Relaxed structures from a DFT study of the reaction O-H* + TiCl4 → O-TiCl3* + HCl (first ligand exchange) on hydroxylated monoclinic HfO2(-111), with 2.3 terminal OH, 2.3 bridging OH and 2.3 H2O per nm²

They can include metastable forms, forms that only their symmetry keeps from distorting, and reference structures, such as a clean host or a free molecule. Many lattices were held, and may come from another functional. Learned potentials proposed many of the starting structures, and made any amorphous part.

A slab (4 Cl, 24 H, 36 Hf, 84 O and 1 Ti atoms), relaxed in r2SCAN+rVV10 with the first 54 atoms held:
149
Lattice="11.8704 0 0 -4.9449 11.0328 0 0 0 27.5" pbc="T T F"
H 5.781 0.335 6.001
H 0.175 4.016 6.001
H 6.436 7.677 6
H 2.74 1.61 6.149
H 3.403 8.965 6.148
O 3.085 2.509 6.249
H 2.27 3.106 6.204
H 9.008 5.277 6.155
H 8.532 6.772 6.205
O 3.746 9.864 6.249
H 2.931 10.46 6.204
O -2.521 6.178 6.25
O 6.57 0.337 6.549
O 7.226 7.679 6.548
O 0.965 4.016 6.55
H 7.351 2.435 6.778
H 1.745 6.111 6.779
H -3.86 9.795 6.774
O 7.866 3.129 7.224
O 2.26 6.805 7.224
O -3.345 10.486 7.223
O 10.631 0.476 7.784
O 5.025 4.154 7.785
O -0.58 7.831 7.784
O 4.208 0.469 7.934
O -1.397 4.146 7.936
O 4.867 7.824 7.935
Hf 9.511 2.274 8.338
Hf 3.906 5.952 8.338
Hf -1.699 9.63 8.337
Hf 3.778 2.548 8.42
Hf -1.828 6.225 8.42
Hf 4.438 9.903 8.42
O 8.237 0.675 8.486
O 2.632 4.353 8.487
O -2.974 8.031 8.483
Hf 6.253 0.118 8.597
O 1.75 1.951 8.561
Hf 0.649 3.796 8.598
O 8.016 5.628 8.565
Hf 6.913 7.473 8.598
O 2.41 9.307 8.561
Hf 0.501 0.396 8.899
Hf 6.766 4.074 8.9
Hf 1.161 7.751 8.899
O 5.815 2.093 9.198
O 0.21 5.771 9.199
O 6.476 9.449 9.198
O -0.583 2.231 9.48
O 5.682 5.909 9.48
O 0.077 9.586 9.479
O 8.479 3.11 9.806
O 2.873 6.789 9.806
O -2.731 10.466 9.805
O 4.416 10.222 10.442
O 3.729 2.843 10.458
O -1.853 6.549 10.46
O 6.614 0.182 10.831
O 1.019 3.853 10.841
O 7.287 7.531 10.847
O 0.206 0.295 11.016
O 6.467 3.976 11.023
O 0.854 7.634 11.032
Hf 5.455 1.999 11.337
Hf -0.133 5.67 11.349
Hf 6.134 9.354 11.348
O -1.41 4.091 11.531
O 4.861 7.772 11.543
O 4.207 0.405 11.587
Hf -0.275 2.298 11.603
Hf 5.983 5.991 11.646
Hf 0.399 9.654 11.639
Hf 8.508 3.519 11.797
O 4.035 5.353 11.813
Hf 2.907 7.168 11.798
Hf -2.688 10.85 11.823
O 9.645 1.7 11.852
O -1.547 9.035 11.886
Hf 8.393 0.098 12.009
Hf -2.827 7.451 12.044
Hf 2.782 3.775 12.054
O 2.433 9.176 12.333
O 1.743 1.805 12.389
O 8.014 5.504 12.388
O 7.22 1.962 12.572
O 1.636 5.604 12.62
O -3.951 9.319 12.576
O 4.493 2.878 12.928
O -1.142 6.476 12.947
O 5.156 10.245 12.904
O -0.228 2.777 13.609
O 6.014 6.393 13.652
O 0.463 10.042 13.658
O 8.816 3.593 13.91
O 3.279 7.266 13.87
O -2.295 11.029 14.041
O 8.026 0.027 14.123
O 2.413 3.647 14.203
O -3.18 7.366 14.187
Hf 1.433 1.748 14.513
Hf 7.707 5.431 14.519
Hf 2.194 9.033 14.479
O 0.214 0.164 14.639
O 0.858 7.472 14.634
Hf 7.58 1.991 14.689
O 6.498 3.811 14.837
Hf 2.051 5.707 14.802
Hf -3.617 9.354 14.795
Hf 4.494 3.262 14.94
Hf -1.097 6.908 14.932
Hf 5.143 10.637 14.92
O 5.59 1.4 15.013
O 6.313 8.78 15.008
Hf -1.302 3.543 15.093
O 0.11 5.119 15.233
O 4.133 5.208 15.207
Hf 4.908 7.223 15.197
Hf -0.552 10.783 15.208
O 9.55 1.673 15.411
O -1.544 8.928 15.382
O 3.952 9.105 15.529
O 9.486 5.315 15.618
O 3.081 1.751 15.938
O 1.2 9.882 16.102
O 0.2 2.496 16.152
O 6.609 6.31 16.217
O 2.858 6.976 16.374
H 7.123 6.965 16.711
H 0.695 3.04 16.793
O -3.812 9.464 16.849
O 7.387 2.173 16.932
H 1.253 9.452 16.96
O 5.842 10.798 17.046
O 4.876 3.085 17.112
H 6.688 10.236 17.122
H 11.109 0.676 17.161
H 6.44 2.33 17.181
H 2.887 6.517 17.221
O -0.82 7.172 17.223
H -1.247 8.029 17.386
H -3.108 9.806 17.413
H 7.772 1.505 17.509
H 5.102 3.885 17.603
Cl 2.156 4.248 17.678
Ti 3.248 2.117 17.845
H -1.231 6.514 17.795
Cl -0.785 10.89 17.877
Cl 1.34 1.269 18.736
Cl 4.23 2.524 19.851

A slab (4 Cl, 24 H, 36 Hf, 84 O and 1 Ti atoms), relaxed in r2SCAN+rVV10 with the first 54 atoms held:
149
Lattice="11.8704 0 0 -4.9449 11.0328 0 0 0 27.5" pbc="T T F"
H 5.781 0.335 6.001
H 0.175 4.016 6.002
H 6.436 7.677 6
H 2.74 1.61 6.149
H 3.403 8.965 6.148
O 3.085 2.509 6.249
H 2.27 3.106 6.204
H 9.008 5.277 6.155
H 8.532 6.772 6.204
O 3.746 9.864 6.249
H 2.93 10.46 6.204
O -2.521 6.178 6.25
O 6.57 0.337 6.549
O 7.226 7.679 6.548
O 0.964 4.016 6.55
H 7.351 2.435 6.778
H 1.745 6.111 6.779
H -3.86 9.795 6.774
O 7.866 3.129 7.224
O 2.26 6.805 7.224
O -3.345 10.486 7.223
O 10.631 0.476 7.784
O 5.026 4.154 7.785
O -0.58 7.831 7.784
O 4.208 0.469 7.934
O -1.398 4.146 7.936
O 4.867 7.824 7.936
Hf 9.511 2.274 8.338
Hf 3.906 5.952 8.338
Hf -1.699 9.63 8.337
Hf 3.778 2.548 8.42
Hf -1.828 6.225 8.42
Hf 4.438 9.903 8.42
O 8.237 0.675 8.486
O 2.632 4.353 8.487
O -2.974 8.031 8.483
Hf 6.253 0.118 8.598
O 1.75 1.951 8.561
Hf 0.649 3.796 8.598
O 8.016 5.628 8.565
Hf 6.913 7.473 8.598
O 2.41 9.307 8.561
Hf 0.501 0.396 8.9
Hf 6.766 4.074 8.9
Hf 1.161 7.751 8.899
O 5.815 2.093 9.198
O 0.21 5.771 9.199
O 6.476 9.449 9.198
O -0.583 2.231 9.48
O 5.682 5.909 9.48
O 0.077 9.586 9.479
O 8.479 3.11 9.806
O 2.873 6.789 9.806
O -2.731 10.466 9.805
O 3.741 2.856 10.451
O -1.865 6.536 10.458
O 4.403 10.205 10.45
O 6.623 0.152 10.83
O 1.016 3.857 10.837
O 7.273 7.52 10.843
O 0.206 0.297 11.021
O 6.466 3.978 11.023
O 0.869 7.643 11.024
Hf 5.475 1.985 11.335
Hf -0.153 5.678 11.349
Hf 6.127 9.353 11.352
O 4.21 0.41 11.579
Hf -0.268 2.302 11.613
O -1.407 4.094 11.565
O 4.86 7.767 11.591
Hf 0.395 9.643 11.615
Hf 5.994 5.987 11.656
O 9.655 1.686 11.839
Hf 8.503 3.497 11.803
O 4.037 5.363 11.848
Hf 2.916 7.166 11.819
O -1.562 9.038 11.818
Hf -2.699 10.847 11.803
Hf 8.397 0.098 12.027
Hf 2.784 3.772 12.028
Hf -2.824 7.461 12.044
O 1.772 1.821 12.378
O 8.017 5.497 12.389
O 2.436 9.147 12.403
O 7.235 1.943 12.545
O 1.617 5.626 12.595
O -3.971 9.296 12.559
O 4.504 2.892 12.905
O -1.104 6.573 12.945
O 5.155 10.241 12.924
O -0.208 2.748 13.614
O 0.421 9.995 13.621
O 6.005 6.382 13.686
O 8.839 3.559 13.915
O -2.356 10.925 13.916
O 3.253 7.208 14.015
O 8.039 0.025 14.151
O 2.472 3.695 14.189
O -3.178 7.372 14.187
Hf 1.484 1.716 14.503
Hf 7.728 5.389 14.514
Hf 2.14 9.072 14.529
O 0.205 0.181 14.627
O 5.625 1.371 14.85
Hf 7.61 1.975 14.768
O 6.502 3.782 14.823
Hf 1.941 5.67 14.75
Hf -3.585 9.379 14.777
Hf 4.514 3.111 14.916
O 0.879 7.5 14.891
Hf 5.14 10.651 14.947
O 0.024 5.113 15.004
Hf -1.16 6.92 14.976
O 6.317 8.834 15.03
Hf -1.281 3.521 15.091
Hf -0.616 10.829 15.103
Hf 5.036 7.32 15.244
O 9.629 1.663 15.438
O -1.546 8.959 15.38
O 4.104 5.22 15.476
O 3.231 1.605 15.62
O 9.485 5.285 15.615
O 3.895 9.09 15.576
O 6.739 6.328 16.126
O 0.34 2.565 16.175
O 1.057 10.022 16.175
H 4.165 5.202 16.448
H 1.575 10.699 16.646
O 7.272 1.717 16.816
O 1.956 5.528 16.84
O -3.647 9.913 16.762
H 0.797 3.078 16.855
H 6.744 6.052 17.047
H 11.005 0.752 17.149
O 5.171 3.177 17.091
H 6.79 10.401 17.118
O 5.869 10.838 17.062
H 6.007 2.606 17.179
O -0.961 7.042 17.209
H 8.045 1.719 17.389
H -3.063 9.478 17.39
H -0.319 7.686 17.556
H -0.821 6.233 17.744
Cl 4.387 7.031 17.829
H 4.62 3.095 17.883
Ti 2.118 5.818 18.499
Cl 0.128 4.742 19.046
Cl 1.433 7.87 19.148
Cl 3.411 4.274 19.535

A slab (24 H, 36 Hf and 84 O atoms), relaxed in r2SCAN+rVV10 with the first 54 atoms held:
144
Lattice="11.8704 0 0 -4.9449 11.0328 0 0 0 27.5" pbc="T T F"
H 5.781 0.335 6.001
H 0.175 4.016 6.002
H 6.436 7.677 6
H 2.74 1.61 6.149
H 3.403 8.965 6.148
O 3.085 2.509 6.249
H 2.27 3.106 6.204
H 9.008 5.277 6.155
H 8.532 6.772 6.204
O 3.746 9.864 6.249
H 2.93 10.46 6.204
O -2.521 6.178 6.25
O 6.57 0.337 6.549
O 7.226 7.679 6.548
O 0.964 4.016 6.55
H 7.351 2.435 6.778
H 1.745 6.111 6.779
H -3.86 9.795 6.774
O 7.866 3.129 7.224
O 2.26 6.805 7.224
O -3.345 10.486 7.223
O 10.631 0.476 7.784
O 5.026 4.154 7.785
O -0.58 7.831 7.784
O 4.208 0.469 7.934
O -1.398 4.146 7.936
O 4.867 7.824 7.936
Hf 9.511 2.274 8.338
Hf 3.906 5.952 8.338
Hf -1.699 9.63 8.337
Hf 3.778 2.548 8.42
Hf -1.828 6.225 8.42
Hf 4.438 9.903 8.42
O 8.237 0.675 8.486
O 2.632 4.353 8.487
O -2.974 8.031 8.483
Hf 6.253 0.118 8.598
O 1.75 1.951 8.561
Hf 0.649 3.796 8.598
O 8.016 5.628 8.565
Hf 6.913 7.473 8.598
O 2.41 9.307 8.561
Hf 0.501 0.396 8.9
Hf 6.766 4.074 8.9
Hf 1.161 7.751 8.899
O 5.815 2.093 9.198
O 0.21 5.771 9.199
O 6.476 9.449 9.198
O -0.583 2.231 9.48
O 5.682 5.909 9.48
O 0.077 9.586 9.479
O 8.479 3.11 9.806
O 2.873 6.789 9.806
O -2.731 10.466 9.805
O 3.743 2.855 10.456
O -1.875 6.54 10.459
O 4.406 10.201 10.457
O 6.625 0.155 10.834
O 1.011 3.842 10.836
O 7.279 7.521 10.844
O 0.21 0.294 11.026
O 6.473 3.972 11.02
O 0.868 7.651 11.021
Hf 5.469 1.987 11.342
Hf -0.167 5.689 11.376
Hf 6.134 9.347 11.357
O 4.209 0.416 11.587
Hf -0.264 2.301 11.611
O -1.41 4.088 11.583
Hf 6.004 5.979 11.612
O 4.867 7.767 11.606
Hf 0.397 9.643 11.614
O 9.647 1.68 11.828
Hf 8.507 3.488 11.803
O 4.047 5.361 11.816
Hf 2.907 7.156 11.815
O -1.562 9.051 11.821
Hf -2.699 10.848 11.804
Hf 8.398 0.089 12.034
Hf 2.782 3.787 12.032
Hf -2.798 7.453 12.073
O 1.779 1.828 12.389
O 8.017 5.49 12.406
O 2.441 9.147 12.407
O 7.229 1.935 12.566
O 1.624 5.618 12.556
O -3.968 9.295 12.578
O 4.523 2.919 12.922
O -1.123 6.59 12.946
O 5.161 10.242 12.941
O -0.23 2.688 13.614
O 5.992 6.33 13.645
O 0.433 10.015 13.617
O 8.809 3.544 13.919
O -2.37 10.941 13.924
O 3.255 7.182 13.983
O 8.047 0.008 14.18
O 2.497 3.716 14.203
O -3.208 7.356 14.251
Hf 1.475 1.726 14.506
Hf 7.748 5.39 14.524
Hf 2.138 9.058 14.528
O 0.205 0.185 14.716
Hf 7.605 1.971 14.772
Hf 1.899 5.676 14.794
O 0.874 7.513 14.826
Hf -3.582 9.381 14.791
O 5.615 1.397 14.851
Hf 4.512 3.139 14.935
O 6.497 3.808 14.928
O -0.02 5.09 14.872
O 6.312 8.808 14.986
Hf 5.134 10.624 14.968
Hf -1.29 3.518 15.085
Hf -1.157 6.914 15.12
Hf 5.048 7.279 15.101
Hf -0.618 10.833 15.086
O -1.561 8.995 15.392
O 9.621 1.647 15.466
O 3.233 1.621 15.639
O 9.453 5.236 15.639
O 3.895 9.015 15.622
O 4.069 5.302 15.661
O 0.377 2.66 16.179
O 6.612 6.321 16.195
O 1.061 10.035 16.174
H 0.902 3.339 16.638
H 3.703 5.247 16.566
H 1.581 10.744 16.598
O 7.244 1.674 16.827
O 1.854 5.45 16.808
H 6.378 5.609 16.802
O -3.707 9.811 16.805
O -0.68 6.859 17.089
H 6.766 10.316 17.142
O 5.838 10.759 17.103
H 10.973 0.671 17.205
H 5.989 2.523 17.171
O 5.114 3.064 17.166
H 1.022 5.793 17.191
H 8.022 1.702 17.393
H -0.273 7.672 17.41
H -3.136 9.329 17.41
H 4.474 2.55 17.671

A slab (3 Cl, 23 H, 36 Hf, 84 O and 1 Ti atoms), relaxed in r2SCAN+rVV10 with the first 54 atoms held:
147
Lattice="11.8704 0 0 -4.9449 11.0328 0 0 0 27.5" pbc="T T F"
H 5.781 0.335 6.001
H 0.175 4.016 6.001
H 6.436 7.677 6
H 2.74 1.61 6.149
H 3.403 8.965 6.148
O 3.085 2.509 6.249
H 2.27 3.106 6.204
H 9.008 5.277 6.155
H 8.532 6.772 6.205
O 3.746 9.864 6.249
H 2.931 10.46 6.204
O -2.521 6.178 6.25
O 6.57 0.337 6.549
O 7.226 7.679 6.548
O 0.965 4.016 6.55
H 7.351 2.435 6.778
H 1.745 6.111 6.779
H -3.86 9.795 6.774
O 7.866 3.129 7.224
O 2.26 6.805 7.224
O -3.345 10.486 7.223
O 10.631 0.476 7.784
O 5.025 4.154 7.785
O -0.58 7.831 7.784
O 4.208 0.469 7.934
O -1.397 4.146 7.936
O 4.867 7.824 7.935
Hf 9.511 2.274 8.338
Hf 3.906 5.952 8.338
Hf -1.699 9.63 8.337
Hf 3.778 2.548 8.42
Hf -1.828 6.225 8.42
Hf 4.438 9.903 8.42
O 8.237 0.675 8.486
O 2.632 4.353 8.487
O -2.974 8.031 8.483
Hf 6.253 0.118 8.597
O 1.75 1.951 8.561
Hf 0.649 3.796 8.598
O 8.016 5.628 8.565
Hf 6.913 7.473 8.598
O 2.41 9.307 8.561
Hf 0.501 0.396 8.899
Hf 6.766 4.074 8.9
Hf 1.161 7.751 8.899
O 5.815 2.093 9.198
O 0.21 5.771 9.199
O 6.476 9.449 9.198
O -0.583 2.231 9.48
O 5.682 5.909 9.48
O 0.077 9.586 9.479
O 8.479 3.11 9.806
O 2.873 6.789 9.806
O -2.731 10.466 9.805
O 3.738 2.856 10.458
O -1.866 6.539 10.453
O 4.402 10.189 10.452
O 6.622 0.158 10.836
O 1.02 3.84 10.839
O 7.267 7.522 10.839
O 0.211 0.299 11.023
O 6.469 3.975 11.024
O 0.866 7.642 11.021
Hf 5.457 1.996 11.346
Hf -0.142 5.68 11.357
Hf 6.129 9.346 11.358
O 4.204 0.41 11.575
Hf -0.262 2.3 11.614
O -1.398 4.096 11.572
O 4.862 7.766 11.631
Hf 0.394 9.646 11.605
Hf 5.993 5.983 11.656
O 9.646 1.689 11.808
Hf 8.515 3.504 11.785
O 4.044 5.35 11.826
Hf 2.907 7.137 11.822
O -1.562 9.048 11.816
Hf -2.701 10.848 11.809
Hf 8.405 0.095 12.016
Hf -2.822 7.469 12.033
Hf 2.788 3.772 12.053
O 1.773 1.821 12.409
O 8.03 5.504 12.369
O 2.437 9.132 12.393
O 7.241 1.947 12.552
O 1.626 5.609 12.577
O -3.975 9.298 12.564
O 4.502 2.872 12.936
O -1.118 6.601 12.923
O 5.178 10.28 12.927
O -0.242 2.669 13.623
O 0.422 10.035 13.611
O 5.999 6.313 13.69
O 8.857 3.569 13.892
O -2.382 10.904 13.935
O 3.251 7.156 14.023
O 8.023 0.025 14.132
O 2.491 3.719 14.229
O -3.19 7.36 14.2
Hf 1.473 1.717 14.531
Hf 7.748 5.369 14.474
Hf 2.122 9.056 14.49
Hf 7.611 1.982 14.683
O 6.513 3.778 14.74
O 0.215 0.171 14.815
O 0.874 7.494 14.793
Hf -3.604 9.352 14.814
O -0.011 5.109 14.856
Hf 1.947 5.651 14.85
O 6.296 8.773 14.943
O 5.66 1.377 14.964
Hf 4.503 3.159 14.988
Hf -1.16 6.913 14.961
Hf 5.136 10.652 14.955
Hf -1.272 3.523 15.097
Hf -0.62 10.842 15.095
Hf 4.989 7.291 15.209
O 9.584 1.657 15.434
O -1.558 8.969 15.429
O 3.865 9.096 15.519
O 3.232 1.592 15.613
O 9.478 5.292 15.618
O 4.14 5.243 15.73
O 0.395 2.69 16.157
O 6.615 6.105 16.197
O 1.022 9.937 16.184
H 0.894 3.331 16.691
H 1.553 10.542 16.72
O 1.571 5.495 16.844
O -3.817 9.506 16.843
O 7.341 1.889 16.909
H 7.134 6.515 16.906
O 5.181 3.248 17.012
H 6.496 2.393 17.149
O -0.516 6.95 17.109
O 5.683 10.473 17.124
H 0.306 6.343 17.167
H 6.654 10.179 17.173
H -0.176 7.845 17.257
H 8.046 2.155 17.513
Ti 5.108 4.912 17.483
H -3.095 9.381 17.463
H 5.201 9.729 17.524
H 2.223 5.448 17.563
Cl 4.622 7.461 17.772
Cl 6.981 4.911 18.823
Cl 3.525 4.655 19.082

A slab (3 Cl, 23 H, 36 Hf, 84 O and 1 Ti atoms), relaxed in r2SCAN+rVV10 with the first 54 atoms held:
147
Lattice="11.8704 0 0 -4.9449 11.0328 0 0 0 27.5" pbc="T T F"
H 5.781 0.335 6.001
H 0.175 4.016 6.001
H 6.436 7.677 6
H 2.74 1.61 6.149
H 3.403 8.965 6.148
O 3.085 2.509 6.249
H 2.27 3.106 6.204
H 9.008 5.277 6.155
H 8.532 6.772 6.205
O 3.746 9.864 6.249
H 2.931 10.46 6.204
O -2.521 6.178 6.25
O 6.57 0.337 6.549
O 7.226 7.679 6.548
O 0.965 4.016 6.55
H 7.351 2.435 6.778
H 1.745 6.111 6.779
H -3.86 9.795 6.774
O 7.866 3.129 7.224
O 2.26 6.805 7.224
O -3.345 10.486 7.223
O 10.631 0.476 7.784
O 5.025 4.154 7.785
O -0.58 7.831 7.784
O 4.208 0.469 7.934
O -1.397 4.146 7.936
O 4.867 7.824 7.935
Hf 9.511 2.274 8.338
Hf 3.906 5.952 8.338
Hf -1.699 9.63 8.337
Hf 3.778 2.548 8.42
Hf -1.828 6.225 8.42
Hf 4.438 9.903 8.42
O 8.237 0.675 8.486
O 2.632 4.353 8.487
O -2.974 8.031 8.483
Hf 6.253 0.118 8.597
O 1.75 1.951 8.561
Hf 0.649 3.796 8.598
O 8.016 5.628 8.565
Hf 6.913 7.473 8.598
O 2.41 9.307 8.561
Hf 0.501 0.396 8.899
Hf 6.766 4.074 8.9
Hf 1.161 7.751 8.899
O 5.815 2.093 9.198
O 0.21 5.771 9.199
O 6.476 9.449 9.198
O -0.583 2.231 9.48
O 5.682 5.909 9.48
O 0.077 9.586 9.479
O 8.479 3.11 9.806
O 2.873 6.789 9.806
O -2.731 10.466 9.805
O 3.74 2.862 10.457
O -1.864 6.54 10.453
O 4.403 10.193 10.45
O 6.623 0.159 10.835
O 1.019 3.843 10.838
O 7.269 7.522 10.839
O 0.211 0.299 11.022
O 6.469 3.976 11.025
O 0.866 7.643 11.022
Hf 5.455 1.998 11.347
Hf -0.141 5.68 11.357
Hf 6.13 9.346 11.353
O 4.204 0.409 11.567
Hf -0.263 2.301 11.611
O -1.4 4.096 11.567
O 4.861 7.767 11.622
Hf 0.395 9.647 11.607
Hf 5.993 5.986 11.66
O 9.647 1.69 11.814
Hf 8.513 3.505 11.785
O 4.046 5.352 11.834
Hf 2.907 7.14 11.824
O -1.56 9.046 11.82
Hf -2.7 10.847 11.808
Hf 8.403 0.096 12.014
Hf -2.822 7.467 12.034
Hf 2.788 3.775 12.052
O 1.776 1.821 12.399
O 8.029 5.504 12.371
O 2.438 9.136 12.393
O 7.24 1.948 12.553
O 1.628 5.61 12.579
O -3.974 9.296 12.563
O 4.495 2.867 12.936
O -1.12 6.591 12.927
O 5.173 10.271 12.921
O -0.23 2.69 13.618
O 0.429 10.043 13.613
O 6.006 6.34 13.693
O 8.859 3.569 13.893
O -2.364 10.908 13.928
O 3.255 7.165 14.026
O 8.03 0.032 14.132
O 2.484 3.718 14.23
O -3.19 7.366 14.201
Hf 1.483 1.715 14.512
Hf 7.743 5.376 14.475
Hf 2.125 9.058 14.492
O 0.222 0.174 14.732
Hf 7.609 1.987 14.688
O 6.509 3.783 14.723
O 0.875 7.495 14.781
Hf -3.599 9.359 14.807
O -0.002 5.107 14.88
Hf 1.958 5.656 14.855
Hf 5.132 10.645 14.942
O 5.664 1.381 14.972
Hf 4.5 3.166 14.989
Hf -1.156 6.917 14.963
O 6.295 8.8 14.989
Hf -1.275 3.532 15.085
Hf -0.614 10.846 15.1
Hf 4.988 7.302 15.229
O 9.59 1.663 15.449
O -1.556 8.972 15.426
O 3.869 9.104 15.522
O 3.23 1.593 15.614
O 9.477 5.297 15.615
O 4.132 5.241 15.714
O 0.361 2.637 16.18
O 6.619 6.104 16.196
O 1.023 9.929 16.185
H 0.872 3.269 16.712
H 1.562 10.5 16.748
O -3.808 9.538 16.836
O 7.335 1.938 16.91
O 1.581 5.531 16.851
H 7.13 6.507 16.914
O 5.17 3.261 17.004
H 6.473 2.428 17.133
O -0.511 6.965 17.107
O 5.806 10.749 17.086
H 11.027 0.637 17.21
H 0.318 6.363 17.165
H 6.665 10.213 17.176
H -0.177 7.863 17.25
H 8.017 2.234 17.525
Ti 5.085 4.927 17.496
H -3.098 9.365 17.458
H 2.23 5.493 17.572
Cl 4.606 7.422 17.757
Cl 6.961 4.908 18.831
Cl 3.506 4.624 19.091

A slab (3 Cl, 23 H, 36 Hf, 84 O and 1 Ti atoms), relaxed in r2SCAN+rVV10 with the first 54 atoms held:
147
Lattice="11.8704 0 0 -4.9449 11.0328 0 0 0 27.5" pbc="T T F"
H 5.781 0.335 6.001
H 0.175 4.016 6.001
H 6.436 7.677 6
H 2.74 1.61 6.149
H 3.403 8.965 6.148
O 3.085 2.509 6.249
H 2.27 3.106 6.204
H 9.008 5.277 6.155
H 8.532 6.772 6.205
O 3.746 9.864 6.249
H 2.931 10.46 6.204
O -2.521 6.178 6.25
O 6.57 0.337 6.549
O 7.226 7.679 6.548
O 0.965 4.016 6.55
H 7.351 2.435 6.778
H 1.745 6.111 6.779
H -3.86 9.795 6.774
O 7.866 3.129 7.224
O 2.26 6.805 7.224
O -3.345 10.486 7.223
O 10.631 0.476 7.784
O 5.025 4.154 7.785
O -0.58 7.831 7.784
O 4.208 0.469 7.934
O -1.397 4.146 7.936
O 4.867 7.824 7.935
Hf 9.511 2.274 8.338
Hf 3.906 5.952 8.338
Hf -1.699 9.63 8.337
Hf 3.778 2.548 8.42
Hf -1.828 6.225 8.42
Hf 4.438 9.903 8.42
O 8.237 0.675 8.486
O 2.632 4.353 8.487
O -2.974 8.031 8.483
Hf 6.253 0.118 8.597
O 1.75 1.951 8.561
Hf 0.649 3.796 8.598
O 8.016 5.628 8.565
Hf 6.913 7.473 8.598
O 2.41 9.307 8.561
Hf 0.501 0.396 8.899
Hf 6.766 4.074 8.9
Hf 1.161 7.751 8.899
O 5.815 2.093 9.198
O 0.21 5.771 9.199
O 6.476 9.449 9.198
O -0.583 2.231 9.48
O 5.682 5.909 9.48
O 0.077 9.586 9.479
O 8.479 3.11 9.806
O 2.873 6.789 9.806
O -2.731 10.466 9.805
O 4.416 10.223 10.446
O 3.738 2.852 10.459
O -1.855 6.552 10.451
O 6.616 0.183 10.837
O 1.016 3.841 10.834
O 7.287 7.532 10.84
O 0.207 0.298 11.018
O 6.467 3.968 11.022
O 0.857 7.644 11.026
Hf -0.138 5.673 11.348
Hf 5.453 2 11.35
Hf 6.132 9.354 11.35
O -1.407 4.086 11.54
O 4.862 7.77 11.547
O 4.202 0.41 11.574
Hf -0.271 2.299 11.613
Hf 5.995 5.983 11.617
Hf 0.397 9.657 11.64
O 9.646 1.692 11.848
Hf 8.514 3.508 11.798
O 4.048 5.354 11.832
Hf 2.906 7.167 11.799
Hf -2.691 10.859 11.817
O -1.548 9.046 11.881
Hf 8.395 0.095 12.018
Hf 2.781 3.775 12.046
Hf -2.816 7.455 12.038
O 2.435 9.174 12.34
O 1.748 1.816 12.394
O 8.024 5.497 12.37
O 7.226 1.953 12.584
O 1.636 5.604 12.565
O -3.953 9.324 12.567
O -1.147 6.49 12.934
O 5.148 10.236 12.919
O 4.486 2.869 12.95
O -0.229 2.752 13.628
O 6.035 6.401 13.618
O 0.463 10.084 13.656
O 8.835 3.58 13.918
O 3.278 7.26 13.902
O 2.639 0.004 14.026
O 8.033 0.013 14.151
O 2.429 3.685 14.2
O -3.187 7.369 14.173
Hf 1.45 1.754 14.526
Hf 7.754 5.425 14.501
O 0.849 7.492 14.527
Hf 2.176 9.041 14.471
O 0.209 0.172 14.657
Hf 7.582 1.999 14.699
O 6.477 3.847 14.742
Hf 2.007 5.715 14.77
Hf -3.599 9.368 14.775
Hf -1.11 6.923 14.95
Hf 5.13 10.606 14.945
Hf 4.502 3.326 14.965
O 6.307 8.8 14.965
O 5.62 1.432 15.07
Hf -1.292 3.536 15.115
O 0.085 5.088 15.135
Hf 5.005 7.22 15.117
Hf -0.571 10.827 15.199
O -1.56 8.948 15.341
O 9.55 1.642 15.43
O 4.052 5.304 15.375
O -2.376 5.321 15.604
O 3.917 9.015 15.6
O 3.124 1.786 15.893
O 1.143 9.854 16.1
O 0.224 2.474 16.19
O 6.661 6.321 16.163
O 2.057 6.574 16.668
H 7.181 6.917 16.72
O -3.841 9.43 16.82
O 7.499 2.561 16.88
H 0.736 2.966 16.863
H 0.615 6.886 17.045
H 1.427 9.862 17.016
H 11.13 0.695 17.077
O 4.954 3.174 17.109
O -0.393 7.107 17.062
H 6.718 10.242 17.125
O 5.87 10.807 17.058
H 6.591 2.84 17.179
H 2.551 6.082 17.334
H -0.46 8.04 17.304
H -3.069 9.574 17.379
H 7.953 2.083 17.581
Ti 3.709 2.236 17.786
Cl -1.017 10.826 17.817
Cl 2.025 3.714 18.251
Cl 4.445 2.099 19.92
